Computed values

## BaSr2Ca3As6 in R32
hybrid DFT (HSE06) results
theoretical density: 4.107 g/cc
average nearest-neighbor distance: 2.833 Å
a: 8.180 Å
unit-cell edge length c: 18.47 Å
average distance from Ba to its 6 nearest neighbors: 3.303 Å
average distance from Sr to its 6 nearest neighbors: 3.254 Å

## Al4NAsSb2 in R3m, no. 160
DFT (r2SCAN) results
theoretical density: 4.033 g/cc
average nearest-neighbor distance: 2.328 Å
a: 3.986 Å
unit-cell edge length c: 39.53 Å
mean distance between the nitrogen site and the 4 closest atoms: 2.225 Å